Simulation summary

With MACE-MPA-0 (machine-learned potential), we obtain for the point defect B_Pt in moncheite (PtTe₂) (on 1 of 18 sublattice sites) a substitution energy of 3.3 eV.